{"compound": "Cr8InGa", "space_group": "No. 83", "system": "superlattice with 1/1 periodicity", "method": "PET-OMat-S (machine-learned potential)", "remark": "not the ground state", "volume [Å³ per atom]": 13}
{"compound": "BiInAsP", "space_group": "No. 160", "system": "superlattice with 1/1 periodicity", "method": "GGA-PBEsol", "volume [Å³ per atom]": 23}
{"compound": "AlInSe2", "space_group": "No. 123", "system": "superlattice with 1/1 periodicity", "method": "HSE", "volume [Å³ per atom]": 23}
{"compound": "VCrN", "space_group": "No. 162", "system": "superlattice with 2/2 periodicity", "method": "r²SCAN", "volume [Å³ per atom]": 10}